First-principles data

Calculations on MgAl5S8 (F-43m) with r2SCAN yield an optical absorption per unit volume of a small spherical particle in water between 400 and 700 nm of 2.4 μm²/μm³ and an optical absorption per unit volume of a small spherical particle in water between 700 and 1350 nm of 23 μm²/μm³.
Calculations on FeH2C8O8F12 (P-1) with r2SCAN+U+rVV10 yield an average net Bader charge per Fe atom of 1.62 e, an average net Bader charge per H atom of 0.67 e, an average net Bader charge per C atom of 1.87 e, an average net Bader charge per O atom of -1.24 e and an average net Bader charge per F atom of -0.67 e.